According to HSE06 with spin-orbit coupling where it matters, at 300 K, Al2GeMgTe3Zn (Pmc2_1, #26) has a density-of-states mass of the holes in HSE06 of 0.73 mₑ.